DFT results

PBE0-D3(BJ)/SMD//B3LYP-D4 run on the aqueous oxidation of the Ge-Ge bond of Ge(OGeH3)(GeH3)2-GeH3 (a cluster model of germanium under its native oxide) by peracetic acid, 3 further explicit waters, etchant at 1 mol/L, multistep oxidation (remark: this method missed its lab check) finished: ΔG of the reactant complex vs. separated reactants (25 °C) = 16.3 kJ/mol, Gibbs energy of activation Δ‡G for TS1 measured from the isolated reactants (formation of the Ge-O bond, 25 °C) = 86.3 kJ/mol, free energy of the adduct intermediate relative to the isolated reactants at 25 °C = 31.5 kJ/mol, G_rel of TS2 (Ge–O formation + Ge–Ge scission + O–O scission + H transfer, 25 °C, zero at isolated reactants) = 93.1 kJ/mol, G(product complex) − G(separated reactants) at 25 °C = -342.2 kJ/mol